| crystal | symmetry | system | theory | result | expt. |
|---|---|---|---|---|---|
| gupeiite (Fe₃Si) | - | (110) face, film thickness 7.8 Å | DFT (PBE) | calculated band gap 0.00 eV | bulk Fe3Si (Fm-3m): band gap = 0 eV (metallic, no gap) |
| In2PAs | R3m | - | MACE-MPA-0 (machine-learned potential) | volume 28.1 Å³/atom | - |
| Cd2PCl | P3m1 | (11-20) surface, 4.3 Å film | DFT (PBE) | surface energy 0.19 J/m2 | - |
| ordered In₂S₂.₅Se₀.₅ | C2 | (100) face, film thickness 4.9 Å | DFT (PBE) | surface energy 0.30 J/m2 | - |
| Al₆CuNi₃Co₂ | Pmm2 | - | DFT (PBEsol) | lattice constant a 2.846 Å; lattice constant b 4.059 Å; lattice constant c 12.20 Å; density 6.118 g/cm³; mean distance to the nearest neighbour 2.457 Å; mean distance from Ni to its 8 nearest neighbours 2.483 Å | - |
| Sn3Ge2Si | P3m1 | neutral Ge vacancy (next to 1 Ge and 3 Si), 24-atom cell | DFT (PBEsol) | density of states within about 0.4 eV of the Fermi level 0.302 states/eV per atom | - |
| γ-CuBr | F-43m | Ni substituting for Cu, 1 in 16 | PET-OMat-S (machine-learned potential) | substitution energy 0.88 eV | - |
| 2H-AlP | - | (101̄0) face, film thickness 16.8 Å | vdW-DF-cx | electron affinity 3.98 eV | - |